Computed values

DFT-PBEsol predicts that LaVO2S (space group P4/mmm, #123) (pressure: 4 GPa) (remark: doubtful) has a net magnetization of 0.08 Bohr magnetons per atom.
DFT (LDA) gives FeCoPd (space group I4mm, #107) a net magnetization of 1.56 Bohr magnetons per atom.